Computed values

## monoclinic (P21/c) Hf0.5Zr0.5O2 with Mg on 3.12% of the cation sites and compensating vacancies on 1.56% of the O sites, clamped to the polar phase's (111) plane at 0% biaxial strain, in its own lowest orientation, one quasi-random Zr16Hf15MgO63 cell
HSE06 on r²SCAN+rVV10 geometries results
remark: not checked against measurements; the monoclinic phase is strongly distorted
theoretical Eg (counting any defect levels): 5.49 eV

## perovskite CaTiO3, (110) film clamped to the lattice of SrRuO3, space group Pna21
HSE06 on r²SCAN+rVV10 geometries results
remark: not checked against measurements
theoretical Eg: 4.18 eV

## h-BN-like GaN with 41.7% Sc substitution on the cation sublattice, layers constrained to be planar, in-plane lattice fixed to that of wurtzite (0001) at +3% biaxial strain, one Ga28Sc20N48 special quasirandom structure
HSE06 on r²SCAN+rVV10 geometries results
remark: this method missed its lab check
theoretical Eg (counting any defect levels): 2.89 eV

## wurtzite AlN co-doped with Ca (25% of cation sites) and Si (25% of cation sites), σ = 0, single SQS configuration, Al24Ca12Si12N48
HSE06 on r²SCAN+rVV10 geometries results
remark: this method missed its lab check
theoretical Eg (counting any defect levels): 3.36 eV